At the r2SCAN+rVV10 level, one NH3 molecule in amorphous SiOₓ with x = 1.75 (modelled as Si40O70) (at one cell's bottleneck, in a ring of 7 Si and 7 O atoms, centred 1.78 Å from the nearest atom of the undisturbed glass, closest contact N to Si 1.93 Å, at the transition state) (remark: the glass is a bond-switching model) shows an overall charge on the molecule by Bader partitioning of 0.05 e, a longest molecular bond length of 1.024 Å, a largest shift in position of a host atom of 0.81 Å and a host strain energy of 2.27 eV. According to r2SCAN+rVV10//rev-vdW-DF2, C2H5 on F-precovered Ir(111) (11.6 F/nm²) (slab cell with a surface area of 1.03 nm²) (remark: the same calculation in rev-vdW-DF2 missed its lab check on clean surfaces) has a formation energy referenced to gas-phase CH4 and H2 of 0.02 eV and an E_ads − E_ads(clean surface), positive if weaker of -0.75 eV. At the PBEsol on HSE06 geometries level, F on O's site next to a vacancy of Mg in MgO in Fm-3m (charge 0, spin 1/2, about C4v symmetry, nucleus: F with 5 Mg at 2.07 to 2.18 Å, part of the defect, 4.31 Å from the atom with the most spin) (remark: HSE06, which gave the structure, may spread the hole too far) shows a site spin magnetisation (Voronoi-cell integration) of 0.000 electrons. At the HSE06 on r2SCAN geometries level, a Ga atom (bonded to 4 O; 2.33 Å from the defect) at an O vacancy with two H 3.9 and 4.1 Å away (charge 0; as two H on metals; the missing O was bonded to 3 Ga; the metals nearest to the vacant site are Ga at 2.1 Å, Ga at 2.1 Å, Ga at 2.8 Å, Ga at 2.9 Å and Ga at 2.9 Å) in amorphous InGaO_x (In/Ga = 1/5) (remark: such values missed their lab check; a learned potential made the glass; includes a lasting rearrangement of the glass; the sign means little, as η is near 1) shows a ⁷¹Ga C_Q of -23.6 MHz. At the RPBE on rescaled rev-vdW-DF2 geometries level, N at a subsurface interstitial site of Cu(111) (nitrogen overlayer of 5.9 atoms/nm² (3 per cell), most loosely bound atom at its most stable interstitial site within a depth of 2.15 Å, others left adsorbed) (remark: the same calculation in rev-vdW-DF2 missed its lab check on pure metals; this atom moved to a lower site on the surface, so it may no longer be the most weakly bound; metastable, as a structure with a displaced host atom lies lower; reference state: metastable, as a structure with two adatoms bonded lies lower) shows an energy referenced to nitrogen adsorbed on the surface of 0.50 eV. At the rev-vdW-DF2 level, the band of the Al-O stretch of O bonded to three Al and Hf (mixed with the Hf-O stretch of O bonded to Al and Hf; symmetric Hf-O stretch of O bonded to three Al and Hf; one mode per cell) at the reacting site after the step HfCl3* → HfCl2* + Cl* (earlier: HfCl4 dissociates at its bond to Cl) on adsorbate-free (0001) surface of the α polymorph of Al2O3 (1.4 nm² per periodic cell) (remark: not checked against measurements; other bonds also changed, which the equation doesn't show; the product may have lower forms) shows an IR intensity per cell with the field normal to the surface of 15 km/mol. At the RPBE//rev-vdW-DF2 level, chd adsorbed on Mo(110) precovered with 1.7 PhEt per nm² (1.75 nm² cell, PhEt: ethylbenzene, chd: 1,3-cyclohexadiene) (remark: the same calculation in rev-vdW-DF2 missed its lab check on clean surfaces; the search may have missed a lower arrangement of the layer; the clean surface's cell may differ in width) shows an E_ads − E_ads(clean surface), positive if weaker of 0.76 eV. According to r2SCAN+rVV10, the Pt(111)/wz-AlN(0001)/Pt(111) heterostructure under short-circuit conditions (8 cation planes thick, fcc Pt strained to fit the film, single domain, with 1/3 F added for each outermost cation at its top interface, polarized toward the top interface) (remark: the same calculation in HSE06 missed its lab check; an electrode reconstructed) has an n-type SBH (polarization away from the interface) of 3.45 eV, an electron Schottky barrier height with polarization pointing toward the interface of 2.85 eV, a Schottky barrier for holes Φ_Bp (P away from the contact) of 1.46 eV and a Schottky barrier for holes Φ_Bp (P toward the contact) of 2.06 eV. According to r²SCAN, S at a substitutional site adjacent to Sn at a substitutional site in diamond-cubic Ge (at the measured lattice, charge +2, atom: S with 3 Ge at 2.49 to 2.50 Å and 1 Sn at 2.65 Å, part of the defect) has a ground-state Bader charge of S of -0.80 e. At the HSE06 level, B on Al's site next to Zr on Al's site in wurtzite AlN in P63mc (charge 0, spin 1/2, about C1 symmetry, nucleus: Zr with 5 N at 2.08 to 2.77 Å, part of the defect and with the most spin) (remark: hardly checked against measurements for such a metal; much of the isotropic part may be the PAW potential's error; the isotropic part is numerically unsure by about 3 MHz; the orbital term is left out, and may be large; the isotropic part lacks core polarization) shows a smallest-magnitude principal value of the ⁹¹Zr hyperfine tensor of 22.0 MHz, a ⁹¹Zr principal hyperfine coupling constant of intermediate magnitude of 54.3 MHz and a ⁹¹Zr principal hyperfine coupling constant of largest magnitude of 76.1 MHz. According to optB88-vdW on rev-vdW-DF2 geometries, an ordered monolayer of the thiol C11H24S (R-SH → RS* + ½ H2, R = undecyl) on bare (111)-oriented aluminum surface (surface density 3.63 molecules per nm², 1 in each cell) (remark: not checked against measurements; noisy by about 0.05 eV) has a substrate workfunction (WF) before SAM deposition of 4.23 eV. At the HSE06 level, Al incorporated on the Ga sublattice adjacent to Fe incorporated on the Ga sublattice in wurtzite GaN in P6_3mc, No. 186 (charge 0, spin 5/2, about C1 symmetry, nucleus: N with 3 Ga at 1.95 Å and 1 Fe at 1.97 Å, 1.97 Å from the atom with the most spin) shows an isotropic part of the nitrogen-14 hyperfine tensor of 5.10 MHz, an axial part b of the ¹⁴N hyperfine interaction (A∥ = a_iso + 2b) of 0.97 MHz, an e²Qq/h (¹⁴N) of -0.75 MHz, an asymmetry parameter η of 0.02, a site spin magnetisation (Voronoi-cell integration) of 0.164 electrons and an atomic s spin population ρ_s (PAW sphere) of 0.010 electrons.